{"formula": "Ni3Ag2SbO8", "sg": "R-3m", "case": "at 8 gigapascals", "xc": "PBEsol", "theoretical bandgap [eV]": 0.0}